Computed values

formula & symmetry & system & functional & result \\
\hline
B1 Ba2 Ge2 Ir2 & C2/m, no. 12 & neutral B vacancy defect, 28-site supercell & rev-vdW-DF2 & DOS near E$_{F}$ (about ±0.4 eV) 0.372 states/eV per atom \\
tantalum titanium carbide (TaTi$_{3}$C$_{4}$) & Cmmm, no. 65 & neutral C vacancy defect (next to 2 Ta and 4 Ti), 32-site supercell & HSE06 & DOS near E$_{F}$ (about ±0.4 eV) 0.172 states/eV per atom \\
Ni-Ag-Cu-Al compound NiAgCu$_{4}$Al$_{2}$ & R3m, no. 160 & - & rev-vdW-DF2 & DOS near E$_{F}$ (about ±0.4 eV) 0.298 states/eV per atom \\
Hf-Ir-Al compound Hf$_{2}$IrAl$_{3}$ & R-3m, no. 166 & - & LDA & DOS near E$_{F}$ (about ±0.4 eV) 0.664 states/eV per atom \\
fluorite-type CoSi2 & Fm-3m & Be substituting for Si, 1 in 32 & r2SCAN+rVV10 & DOS near E$_{F}$ (about ±0.4 eV) 0.391 states/eV per atom \\
Au1 N2 Sb1 Ti4 & P-6m2, no. 187 & - & optB86b-vdW & DOS near E$_{F}$ (about ±0.4 eV) 0.732 states/eV per atom \\
Nb-Pt-Ag-Pd compound NbPtAg$_{3}$Pd & Pm, no. 6 & - & r²SCAN & DOS near E$_{F}$ (about ±0.4 eV) 0.620 states/eV per atom; G$_{H}$ 39.23 GPa; Young's modulus (Voigt–Reuss–Hill average) 108.5 GPa; ΔE$_{mix}$ vs. Cmmm NbPtPd$_{4}$ and Cmmm NbPtAg$_{4}$ -20.76 meV atom⁻¹; Poisson's ratio (Voigt–Reuss–Hill average) 0.382; v$_{L}$ (polycrystal) 4.127 km/s \\
Hf2 Se2 Te4 Ti1 & - & neutral Hf vacancy defect in a sheet, 27-site supercell & LDA & DOS near E$_{F}$ (about ±0.4 eV) 0.319 states/eV per atom \\